DFT results

- Au2BaMg in R-3m: HSE03 elastic Debye temperature 168.6 K